Computed values

| Formula | Space group | System | Functional | Remark | Result |
|---|---|---|---|---|---|
| In7PAs4Sb2 | P1 | neutral P-on-As antisite (site 4 of 4), 28-atom cell, from the pure elements | PBEsol | - | energy of formation 0.04 eV |
| CsRbSrSn₂S₄ | Cm | - | vdW-DF3-opt2 | doubtful: it includes the strain energy of another functional's geometry | ΔH_mix relative to Cs₂SrSn₂S₄ (C2/m) and Rb₂SrSn₂S₄ (C2/m) 2.173 meV/atom |
| (11-20) VW₂CN₂ surface | P-6m2 | t_film = 5.7 Å | r²SCAN | - | average distance from each atom to its closest neighbor 2.022 Å; extent of the slab's atomic coordinates along the surface normal 4.165 Å; minimum nearest-neighbour distance 1.917 Å |
| YTi6Sn4 | R-3m | (10-11) surface, 14.5 Å film | HSE03 | - | electron work function 3.79 eV |
| Ta3CrSe8 | P-6m2 | neutral Se interstitial, 36-atom cell | rVV10 | not the ground state | greatest distance moved by any host atom 1.573 Å |
| Ba₄Ti₃O₁₀ | Fmm2 | Hf dopant on a Ti site (site 1 of 2), 1 in every 6 substituted | r²SCAN | - | ΔE_sub -1.10 eV |
| Rh2Sn | Pnma | (110) surface, 10.0 Å film | PBEsol | - | surface formation energy 1.87 J m-2 |
| BaCo₂Si₂ | I4/mmm | Ni dopant on a Si site, 1 in every 10 substituted | r²SCAN+rVV10 | doubtful: this method may have relaxed the cell to another structure than the given one | ΔE_sub 3.14 eV |
| (010) Pd₃As₂ surface | Ibam | t_film = 20.5 Å | PBEsol | - | calculated VBM–CBM gap 0.00 eV |
| Sc2InS | R3m | - | rev-vdW-DF2 | - | calculated VBM–CBM gap 0.00 eV |
| Fe₈Co₂Ni₅Pt | C2/m | dopants on mutually distant sites | r²SCAN+rVV10 | - | density of states N(E) averaged over approximately EF ± 0.4 eV 0.734 states/eV per atom; spin polarization near EF -63.46 %; net spin magnetic moment per cell 60.92 μ_B; largest local magnetic moment (spin contribution) 3.081 μ_B |
| Sr₂Ta₅O₉ | P4/mmm | neutral Ta vacancy (6-fold site), periodic cell with 32 atoms | PBEsol | - | density of states N(E) averaged over approximately EF ± 0.4 eV 0.147 states/eV per atom |